First-principles data

pristine Al(111), surface Al atom (bonded to 9 Al, and to Ta of the adsorbate; 0.1 Å below the adsorbate-free surface's top heavy atom; one of 2 alike) beside the adsorbed product of the step TaCl5 → TaCl4* + Cl*, coverage = 0.91/nm2 by r²SCAN ΔSCF on r²SCAN+rVV10 geometries (remark: its lab check passed, but had no case like this; the product may have lower forms) -> Al 2p3/2 binding energy (referenced to the Fermi level, calibrated to one measured line) 72.39 eV, ΔBE(Al 2p3/2) vs. the substrate peak -0.26 eV, Al 2p3/2 CLS in the initial-state approximation, relative to the substrate peak -0.31 eV, relaxation contribution to the Al 2p3/2 chemical shift with respect to the substrate peak 0.05 eV